DFT results

We ran r²SCAN on Mg14ZrNi (P-6m2, hexagonal) and found that its formation enthalpy is 0.05 eV per atom.
When CrNiPt2 (I4/mmm, tetragonal) is calculated with r²SCAN, the lightness in the CIE L*a*b* color space is 81, the CIELAB a* is 3, the colour coordinate b* is 0.00 and the CIELAB chroma is 3.
When TaNiAs (Pnma, orthorhombic) is calculated with r²SCAN, the (ρλ)_max (worst transport axis) is 52.3 ×10⁻¹⁶ Ω m².
We ran HSE06 on C5H8N12O5 (P-1) and found that its calculated minimum direct band gap is 3.97 eV and its calculated band gap including spin-orbit coupling is 3.91 eV.
When Co10SnB3 (Fm-3m, cubic) is calculated with r²SCAN with spin–orbit coupling, the μ₀M_spin is 0.92 T.
We ran r²SCAN+rVV10 on AgBr5 (P21/m, monoclinic) and found that its in-plane electron effective mass is 1.3 mₑ, its m_e* (DOS) is 2.7 mₑ, its conduction band effective density of states N_c at room temperature is 1.1e+20 per cm³, its gap to the next-higher conduction band is 0.00 eV, its m_h* is 1.4 mₑ and its in-plane m_h* is 0.99 mₑ.
When SrPdAu4In (I-4m2) is calculated with r²SCAN, the main component V_zz of the EFG tensor at Pd is 1.54 ×10²¹ V/m², the EFG asymmetry parameter η at the Pd site is 0.00, the magnitude of C_Q(Pd) is 24.6 MHz, the highest pure quadrupole resonance frequency of palladium is 7.38 MHz, the main component V_zz of the EFG tensor at In is -12.2 ×10²¹ V/m² and the EFG asymmetry parameter η at the In site is 0.00.
We ran r²SCAN on Ca3Cu7Zn2 (R-3m) and found that its shortest Cu–Zn bond length is 2.51 Å, its first-neighbor distance r(Cu–Cu) is 2.56 Å, its shortest Ca–Cu bond length is 3.00 Å and its shortest Ca–Zn bond length is 3.00 Å.